DFT results

DFT-r2SCAN gives a Zn atom (neighbours O at 1.98, 2.00, 2.03 and 2.10 Å; nearest metal Ga at 3.19 Å; 2.49 Å from the defect) at interstitial H (charge 0; as H on metal; nearest metals Zn at 1.7 Å, In at 2.3 Å, Zn at 2.5 Å, Ga at 2.6 Å and Ga at 3.2 Å) in amorphous oxide with a metal composition of In:Ga:Zn = 1:3:6 (remark: a learned potential made the glass; the structure isn't a minimum in HSE06; the isotropic part lacks core polarization; this form is never the stable one in HSE06) a contact hyperfine coupling to the Zn-67 nucleus of -7.5 MHz, a zinc-67 principal hyperfine parameter A of smallest magnitude of -7.0 MHz, a ⁶⁷Zn hyperfine tensor eigenvalue of second-largest magnitude of -7.6 MHz and a largest-magnitude principal value of the ⁶⁷Zn hyperfine tensor of -7.8 MHz. r2SCAN+rVV10 gives Be-Hf co-doped wurtzite AlN with 4.17% Be and 4.17% Hf on the cation sites (zero stress, single Al44Be2Hf2N48 SQS, homogeneous polarization switching via the nonpolar h-BN-like phase) (remark: this method missed its lab check; real films switch at far lower fields) a homogeneous-switching coercive field from the path's steepest slope, forward of 26.9 MV/cm and an intrinsic coercive field from the maximum slope of the switching path, backward of 27.1 MV/cm.